Calculated properties

According to PBE0-D3(BJ)/SMD//B3LYP-D4, Si–O bond cleavage in Si(OH)3-OTi(OH)3 (titanium silicate cluster model) by HF with H3O⁺ in aqueous solution (3 further explicit waters, etchant at 1 mol/L, its parts already together, associative path) (remark: this method missed its lab check; the change with temperature is unreliable; the metal has fewer neighbors than in many solids, so may react far more easily than its film; the metal may hold too few waters; forms with a further bridge, which can be much lower, were left out) has a base-10 logarithm of the per-bond Eyring rate in s⁻¹ at 80 °C and a pre-associated etchant concentration of 1 mol L⁻¹ of 5.0.

According to ωB97M-V/C-PCM//B3LYP-D4, Si–O bond cleavage in Si(OH)3-OAs(OH)2 (a cluster model of As-doped oxide) by aqueous H3PO4 (3 further explicit waters, etchant at 1 mol/L, associative path) (remark: this method missed its lab check; the change with temperature is unreliable) has a log10 of the per-bond transition state theory rate in s⁻¹ at 80 °C in 1 M etchant of 1.5 and a log10 of the per-bond transition state theory rate in s⁻¹ at 160 °C in 1 M etchant of 1.3.